AlGa5In2P8 (space group P3m1)
functional: GFN1-xTB (tight binding)
K0: 71 GPa

Ni5Fe (space group P-62m)
functional: MACE-MPA-0 (machine-learned potential)
K0: 199 GPa

Tl4As3Bi (space group P-43m)
functional: DFT (PBEsol)
K0: 41 GPa

BiHgRbF6 (space group P312)
functional: DFT (PBEsol)
K0: 22 GPa

At2I (space group C2)
functional: DFT (LDA)
K0: 15 GPa

Sn2PbSrO6 (space group Imm2)
functional: MACE-MPA-0 (machine-learned potential)
K0: 132 GPa

Au5AgSi (space group P4/mmm)
functional: PET-OMAD-S (machine-learned potential)
K0: 140 GPa

InCaNaF6 (space group P3)
functional: SevenNet-0 (machine-learned potential)
K0: 82 GPa

InAuTe2 (space group P1)
functional: DFT (PBEsol)
K0: 28 GPa

Ru2MnHf (space group P4/mmm)
functional: DFT (PBEsol)
K0: 216 GPa

Mg4LaAg (space group P4/mmm)
functional: hybrid DFT (HSE06)
K0: 41 GPa

GaMnSi (space group I4/mmm)
functional: DFT (PBEsol)
K0: 151 GPa